Relaxed structures from a DFT study of these cases:
- a 2-atom Pd cluster on monolayer 1T-PtSe2
- a single Pd adatom on monolayer 1T-PtSe2
- a 3-atom Pd cluster on monolayer 1T-PtSe2
- a 4-atom Pd cluster on monolayer 1T-PtSe2
- a 5-atom Pd cluster on monolayer 1T-PtSe2
- a 6-atom Pd cluster on monolayer 1T-PtSe2

They can include metastable forms and reference structures, such as a clean host or a free molecule. Learned potentials proposed many of the starting structures, and made any amorphous part.

A slab (PdPt16Se32), relaxed in r2SCAN+rVV10:
49
Lattice="14.7368 0 0 7.3684 12.7624 0 0 0 21.2" pbc="T T F"
Se 3.676 2.119 1.999
Se 7.368 2.133 2.014
Se 11.063 2.115 2.001
Se 14.737 2.127 1.996
Se 5.49 5.297 1.961
Se 9.248 5.296 1.959
Se 12.907 5.312 1.999
Se 16.568 5.314 1.999
Se 11.047 8.505 2.013
Se 14.737 8.51 2.014
Se 18.426 8.505 2.015
Se 7.369 8.551 1.959
Se 9.211 11.712 1.999
Se 12.896 11.698 2.014
Se 16.578 11.698 2.018
Se 20.258 11.714 2.001
Pt 7.369 6.382 3.202
Pt 3.681 0.002 3.333
Pt 7.367 0.003 3.34
Pt 11.053 0 3.339
Pt 14.736 0.006 3.326
Pt 5.514 3.192 3.327
Pt 9.225 3.191 3.325
Pt 12.9 3.187 3.326
Pt 16.576 3.189 3.325
Pt 3.679 6.37 3.327
Pt 11.059 6.369 3.325
Pt 14.737 6.378 3.332
Pt 5.533 9.584 3.325
Pt 9.203 9.583 3.326
Pt 12.892 9.57 3.339
Pt 16.581 9.569 3.34
Se 7.37 4.281 4.647
Se 5.55 7.433 4.647
Se 9.191 7.433 4.648
Se 1.839 1.066 4.656
Se 5.522 1.069 4.661
Se 9.21 1.07 4.663
Se 12.898 1.065 4.66
Se 3.679 4.251 4.656
Se 11.058 4.25 4.654
Se 14.737 4.25 4.655
Se 12.892 7.439 4.66
Se 16.581 7.438 4.661
Se 7.368 10.642 4.654
Se 11.046 10.635 4.66
Se 14.736 10.635 4.664
Se 18.427 10.632 4.664
Pd 7.374 6.387 6.037

A slab (PdPt16Se32), relaxed in PBEsol:
49
Lattice="14.8016 0 0 7.4008 12.8186 0 0 0 21.2933" pbc="T T F"
Se 3.692 2.127 2.046
Se 11.11 2.128 2.046
Se 14.801 2.136 2.037
Se 5.503 5.314 1.995
Se 9.297 5.314 1.995
Se 12.964 5.338 2.047
Se 16.639 5.338 2.047
Se 7.401 8.599 1.995
Se 9.255 11.762 2.047
Se 20.349 11.762 2.046
Se 7.401 2.145 2.063
Se 11.094 8.541 2.064
Se 14.802 8.547 2.063
Se 18.51 8.541 2.063
Se 12.953 11.75 2.063
Se 16.651 11.75 2.062
Pt 7.4 6.409 3.185
Pt 14.802 0.006 3.339
Pt 5.536 3.206 3.344
Pt 9.265 3.206 3.344
Pt 12.957 3.202 3.339
Pt 16.646 3.201 3.339
Pt 3.694 6.396 3.344
Pt 11.107 6.396 3.344
Pt 5.559 9.626 3.344
Pt 9.242 9.626 3.344
Pt 3.699 0.001 3.352
Pt 7.401 0.004 3.356
Pt 11.103 0.001 3.351
Pt 14.802 6.407 3.352
Pt 12.948 9.612 3.357
Pt 16.655 9.612 3.356
Se 1.846 1.071 4.642
Se 5.549 1.074 4.649
Se 9.254 1.074 4.649
Se 12.956 1.071 4.641
Se 3.692 4.268 4.64
Se 7.401 4.317 4.624
Se 11.109 4.268 4.641
Se 14.802 4.268 4.642
Se 5.588 7.456 4.624
Se 9.213 7.456 4.624
Se 12.947 7.473 4.649
Se 16.656 7.473 4.649
Se 7.401 10.692 4.64
Se 11.095 10.681 4.649
Se 14.802 10.682 4.648
Se 18.509 10.682 4.648
Pd 7.403 6.412 5.988

A slab (PdPt16Se32), relaxed in rev-vdW-DF2:
49
Lattice="14.8747 0 0 7.4374 12.8819 0 0 0 21.3984" pbc="T T F"
Se 3.71 2.139 2.029
Se 11.167 2.135 2.031
Se 14.875 2.147 2.026
Se 7.437 2.153 2.044
Se 5.542 5.347 1.99
Se 9.334 5.346 1.988
Se 13.028 5.361 2.029
Se 16.723 5.364 2.029
Se 7.437 8.631 1.989
Se 11.151 8.585 2.043
Se 14.875 8.589 2.044
Se 18.599 8.585 2.044
Se 9.297 11.822 2.029
Se 13.016 11.808 2.044
Se 16.733 11.808 2.048
Se 20.448 11.824 2.031
Pt 7.438 6.441 3.232
Pt 3.716 0.002 3.364
Pt 7.436 0.003 3.371
Pt 11.156 0 3.37
Pt 14.874 0.006 3.357
Pt 5.566 3.221 3.358
Pt 9.311 3.221 3.356
Pt 13.02 3.216 3.357
Pt 16.731 3.219 3.356
Pt 3.713 6.43 3.358
Pt 11.162 6.429 3.356
Pt 14.875 6.438 3.363
Pt 5.585 9.673 3.357
Pt 9.289 9.673 3.357
Pt 13.013 9.66 3.37
Pt 16.736 9.659 3.372
Se 1.856 1.076 4.688
Se 5.574 1.079 4.694
Se 9.297 1.08 4.696
Se 13.018 1.075 4.692
Se 3.714 4.291 4.688
Se 7.439 4.321 4.679
Se 11.162 4.29 4.686
Se 14.875 4.29 4.688
Se 5.602 7.503 4.679
Se 9.277 7.502 4.68
Se 13.012 7.509 4.693
Se 16.736 7.508 4.694
Se 7.437 10.742 4.687
Se 11.15 10.735 4.693
Se 14.874 10.734 4.696
Se 18.599 10.732 4.696
Pd 7.443 6.447 6.083

A slab (Pd2Pt16Se32), relaxed in r2SCAN+rVV10:
50
Lattice="14.7368 0 0 7.3684 12.7624 0 0 0 21.2" pbc="T T F"
Se 9.204 11.661 1.91
Se 7.362 2.119 2.046
Se 11.054 2.118 2.044
Se 3.692 2.171 1.956
Se 14.732 2.164 1.96
Se 5.537 5.315 2.022
Se 9.21 5.31 2.03
Se 12.891 5.312 2.012
Se 16.587 5.361 1.97
Se 7.349 8.501 2.015
Se 11.063 8.509 2.01
Se 14.747 8.51 1.989
Se 18.401 8.501 1.99
Se 12.958 11.669 1.969
Se 16.58 11.713 2.032
Se 20.198 11.663 1.977
Pt 11.059 12.752 3.195
Pt 22.096 12.752 3.208
Pt 12.905 3.193 3.345
Pt 16.579 3.235 3.293
Pt 11.059 6.382 3.342
Pt 14.744 6.392 3.315
Pt 18.423 6.388 3.325
Pt 9.209 9.571 3.314
Pt 12.914 9.568 3.329
Pt 16.577 9.573 3.33
Pt 20.239 9.561 3.334
Pt 5.514 3.192 3.353
Pt 9.21 3.186 3.365
Pt 7.369 6.38 3.353
Pt 14.737 12.752 3.366
Pt 18.42 12.753 3.367
Se 1.848 1.078 4.564
Se 16.581 7.448 4.65
Se 7.378 10.657 4.646
Se 11.046 10.661 4.641
Se 5.462 1.03 4.67
Se 12.955 1.035 4.667
Se 9.21 1.062 4.701
Se 3.669 4.264 4.658
Se 7.361 4.252 4.686
Se 11.062 4.255 4.679
Se 14.752 4.267 4.651
Se 5.52 7.444 4.673
Se 12.905 7.446 4.661
Se 9.217 7.456 4.666
Se 14.741 10.622 4.677
Se 18.413 10.621 4.676
Pd 7.822 12.619 6.099
Pd 10.7 12.679 6.079

A slab (Pd2Pt16Se32), relaxed in r2SCAN+rVV10:
50
Lattice="14.7368 0 0 7.3684 12.7624 0 0 0 21.2" pbc="T T F"
Se 5.49 5.319 1.923
Se 3.634 2.102 1.991
Se 7.392 2.113 1.978
Se 11.089 2.106 1.977
Se 14.726 2.119 1.992
Se 9.253 5.296 1.961
Se 12.899 5.322 2.02
Se 16.565 5.3 2.019
Se 11.042 8.503 2.041
Se 14.73 8.507 2.028
Se 18.425 8.519 2.006
Se 7.372 8.576 1.96
Se 9.219 11.698 2.022
Se 12.89 11.699 2.033
Se 16.575 11.694 2.011
Se 20.267 11.721 1.983
Pt 5.517 3.189 3.249
Pt 7.364 6.393 3.187
Pt 7.373 0.003 3.34
Pt 14.737 0.003 3.328
Pt 9.245 3.171 3.307
Pt 12.902 3.183 3.325
Pt 16.56 3.176 3.343
Pt 3.685 6.383 3.314
Pt 11.05 6.366 3.349
Pt 16.58 9.572 3.341
Pt 20.268 9.597 3.318
Pt 18.428 12.76 3.321
Pt 3.677 0.001 3.354
Pt 14.736 6.377 3.351
Pt 9.199 9.58 3.353
Pt 12.889 9.57 3.357
Se 7.38 4.278 4.587
Se 5.552 7.439 4.633
Se 1.831 1.06 4.674
Se 5.529 1.105 4.655
Se 9.223 1.063 4.653
Se 12.896 1.061 4.652
Se 11.057 4.235 4.658
Se 14.73 4.247 4.673
Se 3.708 4.273 4.667
Se 9.156 7.416 4.667
Se 12.888 7.439 4.681
Se 16.591 7.441 4.663
Se 7.358 10.647 4.665
Se 11.049 10.634 4.688
Se 14.739 10.639 4.672
Se 18.426 10.639 4.658
Pd 7.218 6.249 6.065
Pd 5.612 3.951 6.182

A slab (Pd2Pt16Se32), relaxed in r2SCAN+rVV10:
50
Lattice="14.7368 0 0 7.3684 12.7624 0 0 0 21.2" pbc="T T F"
Se 14.704 8.525 1.91
Se 3.68 2.119 2.026
Se 7.368 2.146 1.99
Se 11.063 2.123 2.028
Se 14.732 2.135 2.045
Se 5.57 5.287 1.971
Se 9.199 5.306 1.987
Se 12.838 5.285 1.975
Se 16.612 5.293 1.961
Se 7.372 8.515 2.017
Se 11.042 8.496 2.016
Se 18.46 8.491 1.954
Se 9.206 11.702 2.035
Se 12.897 11.716 2.018
Se 20.253 11.699 2.043
Se 16.578 11.77 1.969
Pt 14.727 6.381 3.207
Pt 16.575 9.584 3.195
Pt 7.372 0.026 3.331
Pt 1.849 3.2 3.349
Pt 5.534 3.186 3.331
Pt 9.21 3.192 3.328
Pt 3.724 6.359 3.291
Pt 7.376 6.373 3.321
Pt 11.035 6.366 3.332
Pt 5.522 9.559 3.345
Pt 12.896 9.571 3.315
Pt 3.684 0.001 3.355
Pt 11.042 0.007 3.359
Pt 14.732 0.002 3.363
Pt 12.885 3.197 3.361
Pt 9.209 9.568 3.35
Se 5.53 7.426 4.649
Se 12.921 7.443 4.648
Se 16.593 7.445 4.566
Se 14.757 10.618 4.643
Se 1.841 1.072 4.685
Se 5.531 1.067 4.674
Se 9.201 1.077 4.672
Se 12.891 1.064 4.694
Se 3.699 4.264 4.655
Se 7.373 4.254 4.654
Se 11.037 4.255 4.672
Se 14.74 4.323 4.663
Se 9.206 7.436 4.667
Se 7.36 10.628 4.679
Se 11.064 10.625 4.668
Se 18.363 10.599 4.663
Pd 14.832 6.847 6.109
Pd 16.297 9.311 6.087

A slab (Pd2Pt16Se32), relaxed in r2SCAN+rVV10:
50
Lattice="14.7368 0 0 7.3684 12.7624 0 0 0 21.2" pbc="T T F"
Se 7.368 8.466 1.831
Se 14.736 2.169 1.948
Se 5.541 5.291 1.896
Se 9.197 5.29 1.897
Se 11.1 8.534 1.942
Se 18.374 8.534 1.94
Se 9.228 11.734 1.925
Se 20.246 11.735 1.925
Se 3.681 2.14 1.965
Se 7.369 2.099 1.98
Se 11.056 2.14 1.966
Se 12.929 5.37 1.984
Se 16.544 5.371 1.982
Se 12.927 11.709 2.085
Se 16.547 11.709 2.086
Se 14.737 8.633 2.16
Pt 14.737 0.023 3.246
Pt 7.368 6.383 3.211
Pt 5.541 9.576 3.205
Pt 9.196 9.577 3.207
Pt 3.656 0.029 3.313
Pt 11.081 0.029 3.314
Pt 5.531 3.201 3.273
Pt 9.206 3.201 3.275
Pt 12.901 3.226 3.283
Pt 16.573 3.226 3.281
Pt 11.053 6.401 3.255
Pt 18.422 6.401 3.253
Pt 7.368 0.063 3.403
Pt 14.737 6.435 3.358
Pt 12.809 9.601 3.407
Pt 16.665 9.601 3.407
Se 5.55 7.462 4.54
Se 9.187 7.462 4.541
Se 7.368 10.626 4.522
Se 1.81 1.095 4.6
Se 12.927 1.095 4.601
Se 3.699 4.284 4.585
Se 7.368 4.28 4.584
Se 11.038 4.284 4.587
Se 14.738 4.275 4.625
Se 5.465 1.08 4.738
Se 9.271 1.079 4.74
Se 12.841 7.454 4.669
Se 16.634 7.453 4.668
Se 10.946 10.677 4.676
Se 18.529 10.676 4.676
Pd 13.386 11.375 5.33
Pd 16.083 11.371 5.329
Se 14.733 9.593 6.072

A slab (Pd2Pt16Se32), relaxed in PBEsol:
50
Lattice="14.8016 0 0 7.4008 12.8186 0 0 0 21.2933" pbc="T T F"
Se 5.502 5.345 1.925
Se 3.636 2.103 2.034
Se 7.432 2.113 2.008
Se 11.146 2.113 2.018
Se 14.795 2.128 2.041
Se 9.311 5.314 1.987
Se 7.408 8.633 1.995
Se 18.506 8.563 2.049
Se 20.361 11.774 2.029
Se 12.953 5.349 2.076
Se 16.631 5.319 2.066
Se 11.086 8.54 2.106
Se 14.79 8.546 2.085
Se 9.263 11.747 2.082
Se 16.646 11.745 2.062
Se 12.943 11.751 2.095
Pt 5.538 3.203 3.227
Pt 7.395 6.423 3.151
Pt 0.001 0.004 3.35
Pt 9.293 3.181 3.31
Pt 12.961 3.197 3.344
Pt 3.701 6.411 3.314
Pt 20.359 9.642 3.334
Pt 18.512 12.815 3.337
Pt 3.692 0.002 3.386
Pt 7.407 0.006 3.362
Pt 16.631 3.189 3.366
Pt 11.095 6.392 3.376
Pt 14.799 6.406 3.375
Pt 9.236 9.622 3.385
Pt 12.944 9.613 3.39
Pt 16.653 9.615 3.361
Se 7.411 4.303 4.53
Se 5.557 1.133 4.639
Se 9.269 1.071 4.636
Se 12.953 1.065 4.641
Se 11.104 4.246 4.645
Se 3.74 4.294 4.636
Se 9.168 7.431 4.649
Se 5.591 7.456 4.594
Se 16.671 7.471 4.648
Se 18.509 10.687 4.646
Se 1.836 1.066 4.672
Se 14.794 4.265 4.667
Se 12.943 7.469 4.679
Se 7.385 10.697 4.659
Se 11.095 10.681 4.693
Se 14.806 10.688 4.667
Pd 7.247 6.257 5.994
Pd 5.652 3.955 6.099

A slab (Pd2Pt16Se32), relaxed in rev-vdW-DF2:
50
Lattice="14.8747 0 0 7.4374 12.8819 0 0 0 21.3984" pbc="T T F"
Se 5.538 5.37 1.943
Se 3.664 2.12 2.02
Se 7.463 2.131 2.007
Se 11.196 2.125 2.004
Se 14.864 2.138 2.02
Se 9.343 5.343 1.989
Se 18.598 8.601 2.036
Se 7.442 8.661 1.987
Se 16.73 11.802 2.042
Se 20.458 11.832 2.009
Se 16.718 5.347 2.051
Se 13.019 5.373 2.054
Se 11.144 8.582 2.077
Se 14.867 8.586 2.062
Se 9.306 11.807 2.053
Se 13.01 11.808 2.067
Pt 7.432 6.455 3.205
Pt 5.566 3.22 3.271
Pt 9.335 3.199 3.338
Pt 3.719 6.443 3.343
Pt 20.459 9.69 3.348
Pt 3.711 0.001 3.388
Pt 7.443 0.004 3.374
Pt 14.875 0.003 3.358
Pt 13.023 3.212 3.356
Pt 16.714 3.204 3.376
Pt 11.153 6.424 3.385
Pt 14.873 6.437 3.386
Pt 9.284 9.671 3.388
Pt 13.01 9.659 3.393
Pt 16.735 9.662 3.374
Pt 18.602 12.879 3.351
Se 7.444 4.322 4.61
Se 1.847 1.069 4.709
Se 5.581 1.121 4.686
Se 9.312 1.073 4.686
Se 13.017 1.07 4.685
Se 3.749 4.314 4.696
Se 11.162 4.272 4.693
Se 14.868 4.285 4.709
Se 5.609 7.505 4.658
Se 9.233 7.481 4.699
Se 13.008 7.508 4.718
Se 16.748 7.51 4.697
Se 7.426 10.749 4.699
Se 11.151 10.734 4.725
Se 14.878 10.739 4.707
Se 18.6 10.74 4.691
Pd 7.285 6.306 6.106
Pd 5.667 3.984 6.221

A slab (Pd3Pt16Se32), relaxed in r2SCAN+rVV10:
51
Lattice="14.7368 0 0 7.3684 12.7624 0 0 0 21.2" pbc="T T F"
Se 14.736 2.126 1.866
Se 3.743 2.093 1.975
Se 7.369 2.146 2.039
Se 10.995 2.093 1.977
Se 12.894 5.383 1.974
Se 16.579 5.385 1.974
Se 11.036 8.498 2.037
Se 18.437 8.499 2.038
Se 14.736 8.555 1.962
Se 9.266 11.666 1.976
Se 12.934 11.676 1.963
Se 16.541 11.677 1.963
Se 20.206 11.667 1.978
Se 5.522 5.315 2.069
Se 9.213 5.315 2.068
Se 7.367 8.511 2.067
Pt 0 -0.001 3.2
Pt 1.844 3.192 3.193
Pt 12.894 3.192 3.197
Pt 14.737 6.438 3.308
Pt 12.901 9.575 3.319
Pt 16.573 9.576 3.319
Pt 11.102 12.734 3.31
Pt 18.373 12.735 3.312
Pt 14.737 12.755 3.32
Pt 5.525 3.177 3.373
Pt 9.212 3.177 3.373
Pt 7.368 6.381 3.391
Pt 11.064 6.386 3.371
Pt 18.409 6.387 3.372
Pt 9.22 9.579 3.371
Pt 20.253 9.579 3.372
Se 1.851 1.063 4.593
Se 12.89 1.062 4.597
Se 14.74 4.264 4.59
Se 14.736 10.635 4.643
Se 5.537 1.04 4.671
Se 9.2 1.04 4.672
Se 3.614 4.215 4.675
Se 7.369 4.246 4.71
Se 11.122 4.215 4.675
Se 5.519 7.449 4.71
Se 9.218 7.449 4.709
Se 12.91 7.464 4.67
Se 16.563 7.466 4.67
Se 11.076 10.638 4.67
Se 18.395 10.638 4.672
Se 7.368 10.713 4.674
Pd 14.744 0.496 6.105
Pd 13.313 2.962 6.101
Pd 16.184 2.969 6.096

A slab (Pd3Pt16Se32), relaxed in r2SCAN+rVV10:
51
Lattice="14.7368 0 0 7.3684 12.7624 0 0 0 21.2" pbc="T T F"
Se 11.055 2.049 1.84
Se 9.145 5.358 1.839
Se 12.962 5.356 1.841
Se 7.248 2.057 1.95
Se 3.685 2.123 2.042
Se 14.859 2.054 1.954
Se 11.051 8.65 1.954
Se 9.214 11.7 2.043
Se 12.892 11.701 2.042
Se 5.516 5.309 2.061
Se 16.589 5.307 2.063
Se 7.37 8.524 2.063
Se 14.732 8.523 2.063
Se 18.42 8.508 2.078
Se 16.566 11.695 2.062
Se 20.277 11.693 2.064
Pt 9.176 3.17 3.098
Pt 12.932 3.169 3.1
Pt 11.052 6.424 3.101
Pt 11.053 0.02 3.34
Pt 7.385 6.372 3.338
Pt 14.719 6.371 3.34
Pt 3.684 0 3.368
Pt 7.347 0 3.371
Pt 1.855 3.17 3.372
Pt 5.515 3.172 3.37
Pt 3.684 6.375 3.395
Pt 5.53 9.574 3.398
Pt 9.219 9.592 3.374
Pt 12.883 9.593 3.373
Pt 16.573 9.575 3.396
Pt 7.391 12.76 3.374
Se 11.053 4.254 4.311
Se 9.222 1.163 4.639
Se 12.885 1.161 4.641
Se 7.46 4.214 4.636
Se 14.648 4.214 4.641
Se 9.289 7.387 4.639
Se 12.815 7.387 4.641
Se 1.851 1.058 4.707
Se 5.518 1.059 4.704
Se 3.685 4.247 4.722
Se 5.553 7.427 4.707
Se 16.551 7.428 4.707
Se 7.372 10.637 4.726
Se 11.052 10.646 4.707
Se 14.731 10.639 4.723
Se 18.42 10.667 4.708
Pd 9.62 3.414 6.03
Pd 12.506 3.421 6.027
Pd 11.067 5.918 6.029

A slab (Pd3Pt16Se32), relaxed in r2SCAN+rVV10:
51
Lattice="14.7368 0 0 7.3684 12.7624 0 0 0 21.2" pbc="T T F"
Se 11.054 2.127 1.866
Se 3.684 2.147 2.039
Se 7.311 2.095 1.974
Se 14.794 2.094 1.977
Se 9.21 5.385 1.975
Se 12.895 5.382 1.976
Se 7.35 8.498 2.04
Se 14.754 8.498 2.037
Se 11.053 8.553 1.962
Se 9.249 11.677 1.963
Se 12.855 11.676 1.961
Se 16.523 11.666 1.974
Se 20.321 11.666 1.977
Se 5.529 5.316 2.069
Se 16.577 5.316 2.068
Se 18.422 8.511 2.068
Pt 9.209 3.191 3.195
Pt 12.896 3.191 3.199
Pt 18.421 12.761 3.198
Pt 11.053 6.437 3.309
Pt 9.216 9.575 3.319
Pt 12.889 9.575 3.318
Pt 7.417 12.735 3.312
Pt 14.688 12.734 3.308
Pt 11.052 12.755 3.319
Pt 1.841 3.178 3.373
Pt 5.528 3.177 3.372
Pt 3.685 6.381 3.392
Pt 7.381 6.386 3.373
Pt 14.725 6.387 3.372
Pt 5.537 9.58 3.373
Pt 16.568 9.58 3.371
Se 9.204 1.061 4.591
Se 12.899 1.062 4.596
Se 11.052 4.26 4.593
Se 11.053 10.635 4.642
Se 1.852 1.04 4.672
Se 5.517 1.04 4.67
Se 3.685 4.245 4.711
Se 7.438 4.213 4.676
Se 14.668 4.215 4.675
Se 5.534 7.449 4.712
Se 16.571 7.45 4.71
Se 9.226 7.465 4.67
Se 12.88 7.465 4.67
Se 7.394 10.638 4.671
Se 14.711 10.639 4.669
Se 18.419 10.714 4.675
Pd 11.043 0.484 6.107
Pd 9.611 2.953 6.102
Pd 12.469 2.951 6.112

A slab (Pd3Pt16Se32, net moment 2 μB), relaxed in r2SCAN+rVV10:
51
Lattice="14.7368 0 0 7.3684 12.7624 0 0 0 21.2" pbc="T T F"
Se 3.689 2.12 1.927
Se 7.371 2.126 1.912
Se 11.028 2.104 1.93
Se 14.756 2.113 1.924
Se 16.59 5.327 1.947
Se 9.241 5.368 1.947
Se 12.825 11.633 1.88
Se 16.587 11.711 1.948
Se 5.538 5.329 1.951
Se 12.887 5.341 1.953
Se 7.365 8.512 1.989
Se 11.056 8.481 1.984
Se 14.745 8.513 1.963
Se 18.442 8.522 1.982
Se 9.206 11.677 1.957
Se 20.292 11.676 1.965
Pt 11.05 0.001 3.248
Pt 5.53 3.186 3.248
Pt 9.19 3.177 3.212
Pt 12.9 3.187 3.222
Pt 14.709 12.76 3.177
Pt 1.852 3.188 3.257
Pt 3.694 6.383 3.285
Pt 7.384 6.37 3.292
Pt 11.062 6.367 3.327
Pt 14.744 6.382 3.279
Pt 5.55 9.572 3.327
Pt 9.225 9.559 3.299
Pt 12.899 9.567 3.286
Pt 16.574 9.579 3.283
Pt 7.393 12.753 3.285
Pt 11.063 12.751 3.254
Se 1.865 1.069 4.593
Se 5.553 1.052 4.553
Se 12.869 1.114 4.575
Se 11.046 4.115 4.633
Se 3.69 4.244 4.59
Se 7.384 4.216 4.58
Se 14.736 4.241 4.576
Se 5.536 7.428 4.63
Se 9.217 7.432 4.639
Se 12.917 7.439 4.634
Se 16.584 7.445 4.61
Se 7.396 10.64 4.634
Se 11.067 10.639 4.609
Se 14.75 10.687 4.585
Se 18.383 10.668 4.63
Pd 9.136 1.06 4.657
Pd 11.161 1.824 6.217
Pd 17.504 12.069 6.451
Se 8.99 1.297 7.116

A slab (Pd3Pt16Se32, net moment 2 μB), relaxed in r2SCAN+rVV10:
51
Lattice="14.7368 0 0 7.3684 12.7624 0 0 0 21.2" pbc="T T F"
Se 3.718 2.115 1.966
Se 7.376 2.127 2.006
Se 11.036 2.119 2.008
Se 14.71 2.112 1.972
Se 5.526 5.317 2.015
Se 9.207 5.317 2.016
Se 12.89 5.314 2
Se 16.585 5.353 1.965
Se 7.366 8.506 2.017
Se 11.05 8.508 2.009
Se 14.738 8.532 1.988
Se 18.425 8.516 2.006
Se 9.206 11.696 2.002
Se 12.915 11.688 1.989
Se 16.581 11.7 2
Se 20.249 11.689 2.009
Pt 7.371 -0.001 3.328
Pt 1.847 3.193 3.255
Pt 5.525 3.188 3.331
Pt 9.207 3.19 3.342
Pt 12.883 3.18 3.33
Pt 7.367 6.38 3.344
Pt 11.053 6.38 3.336
Pt 14.74 6.399 3.309
Pt 18.418 6.382 3.33
Pt 5.524 9.569 3.342
Pt 9.21 9.573 3.337
Pt 12.899 9.574 3.327
Pt 16.58 9.574 3.329
Pt 11.07 12.757 3.311
Pt 18.416 12.76 3.337
Pt 22.091 12.758 3.331
Se 1.856 1.092 4.595
Se 3.651 4.235 4.646
Se 14.768 4.253 4.592
Se 5.525 1.058 4.654
Se 9.207 1.061 4.665
Se 12.892 1.062 4.664
Se 7.362 4.252 4.668
Se 11.056 4.253 4.666
Se 5.521 7.441 4.668
Se 9.214 7.446 4.665
Se 12.902 7.446 4.655
Se 16.573 7.445 4.654
Se 7.369 10.639 4.667
Se 11.057 10.641 4.656
Se 14.739 10.637 4.657
Se 18.418 10.633 4.665
Pd 2.002 1.827 6.816
Pd 15.459 4.028 6.817
Pd 1.921 3.251 8.926

A slab (Pd3Pt16Se32), relaxed in r2SCAN+rVV10:
51
Lattice="14.7368 0 0 7.3684 12.7624 0 0 0 21.2" pbc="T T F"
Se 3.684 2.082 1.867
Se 5.565 5.343 1.88
Se 16.54 5.343 1.88
Se 7.472 2.073 1.979
Se 14.633 2.073 1.98
Se 9.225 5.299 2.046
Se 12.881 5.299 2.047
Se 7.366 8.526 2.026
Se 11.053 8.501 2.037
Se 14.739 8.525 2.026
Se 18.421 8.617 1.966
Se 9.186 11.688 2.021
Se 12.919 11.69 2.021
Se 16.591 11.701 2.048
Se 20.251 11.701 2.048
Se 11.054 2.127 2.071
Pt 5.543 3.18 3.173
Pt 16.563 3.18 3.173
Pt 18.421 6.407 3.179
Pt 3.683 0.001 3.289
Pt 7.361 6.381 3.309
Pt 14.745 6.381 3.311
Pt 11.053 -0.001 3.383
Pt 9.215 3.184 3.392
Pt 12.89 3.183 3.394
Pt 11.053 6.377 3.373
Pt 9.207 9.572 3.358
Pt 12.898 9.572 3.358
Pt 16.583 9.579 3.365
Pt 20.259 9.579 3.365
Pt 14.747 12.759 3.371
Pt 22.095 12.758 3.371
Se 3.684 4.257 4.406
Se 1.914 1.142 4.63
Se 5.452 1.143 4.632
Se 5.484 7.361 4.634
Se 16.621 7.365 4.632
Se 9.206 1.059 4.714
Se 12.9 1.058 4.715
Se 7.246 4.274 4.654
Se 11.052 4.264 4.726
Se 14.86 4.274 4.654
Se 9.188 7.436 4.679
Se 12.916 7.437 4.678
Se 7.374 10.629 4.701
Se 14.731 10.63 4.701
Se 18.421 10.629 4.7
Se 11.053 10.659 4.666
Pd 3.708 2.53 6.134
Pd 5.111 4.91 6.208
Pd 16.997 4.882 6.214

A slab (Pd3Pt16Se32, net moment 2 μB), relaxed in r2SCAN+rVV10:
51
Lattice="14.7368 0 0 7.3684 12.7624 0 0 0 21.2" pbc="T T F"
Se 3.71 2.115 1.986
Se 7.371 2.129 2.007
Se 11.037 2.123 1.997
Se 14.724 2.119 1.974
Se 5.525 5.316 2.013
Se 9.212 5.319 2.015
Se 12.888 5.323 2.004
Se 16.581 5.346 1.985
Se 7.371 8.509 2.015
Se 11.049 8.507 2.016
Se 14.737 8.536 1.989
Se 18.424 8.51 2.007
Se 9.212 11.69 2.004
Se 12.918 11.686 1.991
Se 16.574 11.696 1.993
Se 20.252 11.687 1.997
Pt 7.373 -0.001 3.327
Pt 1.847 3.193 3.284
Pt 5.528 3.188 3.335
Pt 9.208 3.189 3.335
Pt 12.887 3.182 3.318
Pt 7.367 6.381 3.337
Pt 11.052 6.381 3.344
Pt 14.737 6.403 3.316
Pt 18.42 6.384 3.333
Pt 5.524 9.57 3.335
Pt 9.21 9.571 3.345
Pt 12.898 9.573 3.331
Pt 16.58 9.576 3.327
Pt 11.071 12.752 3.317
Pt 18.418 12.76 3.32
Pt 22.094 12.76 3.319
Se 1.836 1.077 4.605
Se 3.665 4.244 4.645
Se 14.745 4.244 4.604
Se 5.528 1.056 4.654
Se 9.213 1.06 4.655
Se 12.892 1.062 4.652
Se 11.059 4.246 4.66
Se 7.367 4.254 4.664
Se 5.525 7.443 4.664
Se 9.208 7.443 4.668
Se 12.901 7.447 4.659
Se 16.574 7.449 4.653
Se 7.364 10.645 4.661
Se 11.058 10.639 4.66
Se 14.74 10.637 4.654
Se 18.42 10.639 4.655
Pd 1.454 1.503 6.868
Pd 14.922 3.711 6.868
Pd 15.19 2.396 9.032

A slab (Pd3Pt16Se32), relaxed in PBEsol:
51
Lattice="14.8016 0 0 7.4008 12.8186 0 0 0 21.2933" pbc="T T F"
Se 11.102 2.135 1.835
Se 7.319 2.097 2.006
Se 14.883 2.097 2.008
Se 9.244 5.431 2.006
Se 12.958 5.431 2.006
Se 11.101 8.598 2.005
Se 9.295 11.725 2.007
Se 12.907 11.725 2.006
Se 16.578 11.7 2.007
Se 20.427 11.701 2.009
Se 3.701 2.163 2.103
Se 5.553 5.34 2.146
Se 16.65 5.34 2.146
Se 7.378 8.532 2.103
Se 14.825 8.532 2.102
Se 18.502 8.547 2.145
Pt 9.249 3.206 3.149
Pt 12.954 3.206 3.151
Pt 18.502 12.816 3.154
Pt 11.101 6.475 3.319
Pt 9.258 9.618 3.338
Pt 12.945 9.618 3.338
Pt 7.457 12.786 3.322
Pt 11.101 12.811 3.339
Pt 14.746 12.786 3.32
Pt 1.847 3.188 3.41
Pt 5.554 3.188 3.41
Pt 3.7 6.409 3.442
Pt 7.417 6.414 3.409
Pt 14.786 6.414 3.409
Pt 5.563 9.625 3.409
Pt 16.64 9.625 3.409
Se 9.255 1.072 4.527
Se 12.946 1.072 4.529
Se 11.1 4.268 4.526
Se 11.101 10.682 4.632
Se 1.86 1.036 4.666
Se 5.542 1.036 4.665
Se 7.507 4.212 4.66
Se 14.697 4.213 4.659
Se 3.701 4.258 4.727
Se 5.563 7.484 4.726
Se 9.275 7.501 4.665
Se 12.928 7.501 4.664
Se 16.639 7.485 4.726
Se 7.433 10.69 4.666
Se 14.77 10.69 4.664
Se 18.502 10.802 4.658
Pd 11.098 0.495 6.014
Pd 9.667 2.965 6.007
Pd 12.52 2.96 6.01
